Computed values

Crystal, Space group, Case, Theory, Remark, First plasmon energy Ep (best-conducting or mean polarisation) [eV]
Sr3Rh2O7, Ccce, -, "r2SCAN, for the best-conducting or the mean polarisation", -, 0.80
ScZr3N, "Pm-3m, cubic", "wavelength: 633, thickness: 10", "PBEsol, for the best-conducting or the mean polarisation", above a zero of ε1 at 1.62 eV that is too damped to count, 12.04
Bi6NbO12, R-3, -, "r2SCAN, for the best-conducting or the mean polarisation", above a zero of ε1 at 0.84 eV that is too damped to count, 12.06
Sb4AsTe7, "P-3m1, trigonal", -, "r2SCAN, for the best-conducting or the mean polarisation", above a zero of ε1 at 0.23 eV that is too damped to count, 16.68
ZrSiS (zirconium silicon sulfide), "P4/nmm, tetragonal", -, "r2SCAN, for the best-conducting or the mean polarisation", above a zero of ε1 at 1.09 eV that is too damped to count, 19.67
Ca2MgPd2, Immm, -, "r2SCAN, for the best-conducting or the mean polarisation", above a zero of ε1 at 2.38 eV that is too damped to count, 7.43
Ti5Ge2Sb2, "Cmce, orthorhombic", -, "r2SCAN, for the best-conducting or the mean polarisation", above a zero of ε1 at 0.56 eV that is too damped to count, 18.49
L21 Co2FeAl, -, -, "r2SCAN, for the best-conducting or the mean polarisation", -, 1.15